First-principles data

Q: What does DFT-r2SCAN give for Ag5InF8 (I-4)?
A: The basal-plane hole effective mass is 3.3 mₑ.

Task: estimate the r2SCAN+U result for Zn2NiTeO6 (C2/c) (remark: elastically unstable).
Answer: stiffness matrix element C11 262 GPa, stiffness matrix element C12 90.9 GPa, stiffness matrix element C13 89.1 GPa, stiffness matrix element C22 266 GPa, stiffness matrix element C23 107 GPa and stiffness matrix element C33 248 GPa

Task: estimate the r2SCAN shifted to the HSE06 gap with spin–orbit coupling result for IrBiAs (P21/c).
Answer: calculated excess of the optical onset over the energy gap 0.18 eV, photon energy hν at the 10 per micron onset of direct absorption 1.08 eV, α_direct at λ = 589 nm 45 per μm and ideal solar cell efficiency for a 0.5 μm thick absorber with direct absorption only 6.7 %

Q: What does r2SCAN+rVV10 give for K2HfCl8 (C2/m)?
A: The formation energy from the elements is -1.88 eV atom⁻¹.

Task: estimate the DFT-r2SCAN result for Pd8Sn2Sb (C2/m).
Answer: Im ε_inter at ħω = 3 eV 9.6 and Im ε_inter at ħω = 5 eV 6.6

Task: estimate the r2SCAN+rVV10 result for Cs3Nb2OCl10 (I4/mmm).
Answer: energy above hull (E_hull) 4 meV atom⁻¹, cohesion energy 4.08 eV atom⁻¹ and crystallographic density D_x 3.27 g/cm³

Task: estimate the r2SCAN+U result for Sr2V2OF10 (Cmce).
Answer: average Bader charge of Sr 1.75 e, average Bader charge of V 2.32 e, average Bader charge of O -0.65 e and average Bader charge of F -0.75 e

Task: estimate the r2SCAN+rVV10 shifted to the HSE06 gap result for C8H12CaN2O8 (P21/c).
Answer: photon energy hν at the 1 per micron onset of direct absorption 6.07 eV, calculated excess of the optical onset over the energy gap 0.26 eV, photon energy hν at the 10 per micron onset of direct absorption 6.17 eV, α_direct at λ = 589 nm 0.00 per μm and ideal solar cell efficiency for a 0.5 μm thick absorber with direct absorption only 0.0 %